Simulation summary

When AlWRu (I4mm) (at 16 GPa) is calculated with r2SCAN, the N(E) within ~0.2 eV of E_F is 0.406 states/eV per atom and the average Fermi velocity is 5.312 10⁵ m/s. We ran LDA on Zr2Au2In (P4/mbm) (on the lattice of Zr2Ni2In) and found that its N(E) within ~0.2 eV of E_F is 0.521 states/eV per atom. When tetragonal BaSi2 (I4/mmm) is calculated with PBE, the N(E) within ~0.2 eV of E_F is 0.386 states/eV per atom, the average Fermi velocity is 8.510 10⁵ m/s and the ΔE relative to Pnma is 293.7 meV per atom. When trigonal Ga2Al2N3As (P3m1) is calculated with PBE (remark: doubtful: the average over energy may be far from the value at the Fermi level itself, and can even change the other way), the N(E) within ~0.2 eV of E_F is 0.111 states/eV per atom. When ThCr2Si2-type LaCo2P2 is calculated with PBEsol, the N(E) within ~0.2 eV of E_F is 0.847 states/eV per atom. We ran WC on trigonal Pb3SiGe4 (P3m1) and found that its N(E) within ~0.2 eV of E_F is 0.342 states/eV per atom. When Ag3Au3Sn2 (R3m) is calculated with revPBE, the N(E) within ~0.2 eV of E_F is 0.271 states/eV per atom. We ran PBEsol on VAg3 (Pm-3m) (+0.5% uniaxial strain along [111]) and found that its N(E) within ~0.2 eV of E_F is 0.712 states/eV per atom, its average Fermi velocity is 3.337 10⁵ m/s, its spin polarization around the Fermi energy is 39.75 % and its maximum local spin moment is 2.987 Bohr magnetons.